{"formula": "chlorine-passivated silicon (001) 2×1 surface at −3.0% strain parallel to the surface", "case": "reaction SiH4(g) + Cl* → H* + SiH3Cl(g) (exchange with a surface group; the two bonds swap partners) at a surface Si atom, cell cross-section 2.22 nm² parallel to the surface", "xc": "r²SCAN+rVV10", "remark": "not checked against measurements", "energy barrier measured from the adsorbed state [eV]": 1.65, "ETS relative to separated reactants [eV]": 1.54, "energy barrier of the reverse surface reaction, from adsorbed products [eV]": 1.27}
{"formula": "SiOCH model surface of methylated a-SiO2 (2.8 Si-CH3/nm², 1.4 OH/nm²)", "case": "reaction tBuCOOH → C5H10O2(CH3)* (in which the surface's Si-C bond parts, with what it took from the surface in brackets; tBuCOOH = pivalic acid), cell footprint 1.45 nm²", "xc": "rev-vdW-DF2//r²SCAN+rVV10", "remark": "r2SCAN+rVV10 missed its lab check on barriers; one patch of a glass that a learned potential made; the slab may have a lower form", "reaction barrier from the adsorbed state [eV]": 3.25, "ETS relative to the separated reactants [eV]": 2.43}